Computed values

Q: What does HSE06 hybrid DFT give for the Hf(Al)-Ge(Al) complex in wurtzite AlN in P6_3mc (charge +1, spin 1/2, about C1 symmetry, nucleus: N with 3 Al at 1.89 to 1.91 Å and 1 Ge at 1.92 Å, 1.92 Å from the atom with the most spin) (remark: this charge is never the stable one)?
A: The ¹⁴N isotropic hyperfine coupling constant is 37.6 MHz, the nitrogen-14 anisotropic hyperfine parameter (A∥ − a)/2 is 3.43 MHz, the ¹⁴N quadrupole coupling constant e²qQ/h is 1.76 MHz, the electric field gradient asymmetry parameter is 0.24, the spin density integrated over the atom's Voronoi cell is 0.083 electrons and the spin-up minus spin-down s occupation in the atom's PAW sphere is 0.012 electrons.